Computed values

[r2SCAN with HSE06 band edges] Al5C3N [P63mc], N on C's site, site 2a at 0 0 0.1, in the growth that favours it most (remark: further charges may be stable): formation energy with Fermi level in mid gap = -0.32 eV
[r2SCAN with spin–orbit coupling] Fe2Pd5Au2 [C2/m]: orbital moments (spins along b, Fe) = 0.053 μB, orbital moments (spins along [1 0 −0.87], Fe) = 0.054 μB
[r2SCAN+rVV10] NaOsH2Br8 [C2/m], 189Os nuclear gamma resonance (NGR) spectrum: isomer shift against a source of ¹⁸⁹Ir (Os) = 0.30 mm/s, quadrupole coupling (Os) = -4.85 mm/s, field gradient Vzz (Os) = -6.80 ×10²¹ V/m², field gradient's asymmetry (Os) = 0.74
[SCAN] ScF3 [Pm-3m]: elastic constant C12 = 18.9 GPa, elastic constant C13 = 18.9 GPa
[r²SCAN] CaLa2Al [P4/mmm]: field gradient Vzz (Ca) = -1.11 ×10²¹ V/m², field gradient's asymmetry (Ca) = 0.30, quadrupole coupling size (Ca) = 1.10 MHz, highest NQR line (Ca) = 0.233 MHz, field gradient Vzz (La) = -6.32 ×10²¹ V/m², field gradient's asymmetry (La) = 0.48
[r²SCAN] Pt5AlGe [P4/mmm]: colour CIELAB (b*) = -3
[r²SCAN] Y2Ir3Ge [R-3m], 193Ir nuclear gamma resonance (NGR) spectrum: quadrupole splitting (Ir) = 3.83 mm/s, field gradient Vzz (Ir) = 22.1 ×10²¹ V/m², field gradient's asymmetry (Ir) = 0.88
[r²SCAN] Y5Mg [C2/m]: field gradient Vzz (Mg) = 0.38 ×10²¹ V/m², field gradient's asymmetry (Mg) = 0.06, quadrupole coupling size (Mg) = 1.80 MHz, highest NQR line (Mg) = 0.541 MHz
[r2SCAN with spin–orbit coupling] MgHfCoRh [P4mm]: orbital moments (spins along c, Hf) = -0.014 μB, orbital moments (spins along a, Hf) = -0.015 μB, orbital moments (spins along a, Rh) = 0.006 μB
[r2SCAN+rVV10] cubic CuBr(100)/tetragonal ZnSnP2(100) heterojunction, fit 2 (remark: not checked against measurements): valence offset (film less substrate) = 0.84 eV, conduction offset (film less substrate) = 0.41 eV
[r²SCAN] Sc2MnIr3Si4 [P-4m2]: field gradient Vzz (Mn) = 1.74 ×10²¹ V/m²
[r2SCAN+rVV10 shifted to the HSE06 gap] FrAuBr2Cl [I4/mmm]: refractive index at 589 nm = 1.57
[r²SCAN] Rb2Na2OsO6 [C2/m]: field gradient Vzz (Os) = 3.75 ×10²¹ V/m², field gradient's asymmetry (Os) = 0.38, quadrupole coupling size (Os) = 77.9 MHz, highest NQR line (Os) = 39.9 MHz
[r2SCAN+rVV10] Sb(0001)/C54-type TiSi2(001) stack: work of adhesion (at most twice the metal's surface energy) = 0.47 J/m²
[r²SCAN] YNiIr2B [P4/mmm]: field gradient Vzz (Ir) = -18.9 ×10²¹ V/m², field gradient's asymmetry (Ir) = 0.70, quadrupole coupling size (Ir) = 372 MHz, highest NQR line (Ir) = 201 MHz
[r2SCAN with spin–orbit coupling] SrMnZrN3 [P2_1/m]: orbital moments (spins along [1 0 −0.46], Mn) = -0.011 μB, orbital moments (spins along [0.74 0 1], Mn) = -0.002 μB
[HSE06 with spin–orbit coupling] WMoSeS3 [P3m1], holes: highest power factor over relaxation time (with a coefficient of at least 100 microvolt per K, 600 K) = 11 ×10¹⁰ W/(m K² s)
[r²SCAN] CrRuIr4 [C2/m]: field gradient's asymmetry (Ru) = 0.20
[r²SCAN] SrMn2AsN2 [P-1]: electrons per atom (filled shells, Mn 3d) = 5.4, band centre from the valence band top (filled shells, Mn 3d) = -3.66 eV, electrons per atom (filled shells, As 4s) = 1.8, band centre from the valence band top (filled shells, As 4s) = -11.39 eV, electrons per atom (filled shells, As 4p) = 4.1, band centre from the valence band top (filled shells, As 4p) = -3.17 eV
[HSE06 with spin–orbit coupling] PdO2 [Pnnm], p-type conduction: highest power factor over relaxation time (300 K) = 19 ×10¹⁰ W/(m K² s), highest power factor over relaxation time (600 K) = 57 ×10¹⁰ W/(m K² s), highest power factor over relaxation time (900 K) = 76 ×10¹⁰ W/(m K² s)
[r2SCAN with HSE06 band edges] scheelite LuNbO4, fluorine substitutional on oxygen, in the growth limit that most favours this defect (remark: further charges may be stable): formation energy with Fermi level in mid gap = -0.51 eV
[r²SCAN] Gd2CoGe2 [C2/m]: energy above hull = 0.0 meV/atom, states at Fermi level = 0.54 per eV per atom, unenhanced Sommerfeld coefficient = 6.30 mJ/(mol K²), density = 8.46 g/cm³
[r²SCAN] Au2ZnGa [C2/c], 197Au Mössbauer spectrum: quadrupole splitting (Au) = -1.77 mm/s, field gradient Vzz (Au) = -16.4 ×10²¹ V/m², field gradient's asymmetry (Au) = 0.30
[r2SCAN with HSE06 band edges] BaNb2O6 [Pbam], W on Nb's site, in the growth that favours it most (remark: further charges may be stable): formation energy with Fermi level at valence band top (charge +1) = -3.13 eV
[r2SCAN with spin–orbit coupling] Pb2PdBr6 [P21/c] (remark: The undoped crystal's own electrons and holes change the coefficient by 10 μV/K or more up to 10¹⁸ per cm³ at 900 K, and the second set's often at heavier doping and lower temperature too. Those values hang on the gap, and on giving electrons and holes the same relaxation time. r2SCAN usually makes a gap too narrow. HSE06 gives these bands a gap of 2.34 eV): undoped Seebeck coefficient (best conducting, 600 K) = 81 μV/K
[r2SCAN+rVV10] SrIrSb2 [Immm], 193Ir nuclear gamma resonance (NGR) spectrum: quadrupole splitting (Ir) = -1.73 mm/s, field gradient Vzz (Ir) = -11.1 ×10²¹ V/m², field gradient's asymmetry (Ir) = 0.32
[r2SCAN+rVV10] PdAuBi6 [R-3], 197Au nuclear gamma resonance (NGR) spectrum: quadrupole splitting (Au) = 1.14 mm/s, field gradient Vzz (Au) = 10.8 ×10²¹ V/m², field gradient's asymmetry (Au) = 0.00
[r²SCAN] YPd4AuAl2 [I4/mmm]: field gradient Vzz (Au) = -24.1 ×10²¹ V/m², field gradient's asymmetry (Au) = 0.00, quadrupole coupling size (Au) = 319 MHz, highest NQR line (Au) = 159 MHz
[HSE06 with a spin-orbit shift] GeI2/BiTeBr heterobilayer: calculated lower sheet's gap = 1.226 eV, calculated upper sheet's gap = 2.665 eV
[r2SCAN+rVV10 shifted to the HSE06 gap] Cr2Se2BrCl [Pmm2]: direct absorption at 589 nm = 13 per μm
[r²SCAN] Sc3AuZn2 [P4/mmm]: field gradient Vzz (Au) = -9.74 ×10²¹ V/m², field gradient's asymmetry (Au) = 0.00, quadrupole coupling size (Au) = 129 MHz, highest NQR line (Au) = 64.4 MHz
[HSE06 with spin–orbit coupling] CdS [P6_3mc], n-type conduction: Seebeck coefficient at 600 K (doping 1e+20 per cm³) = -54 μV/K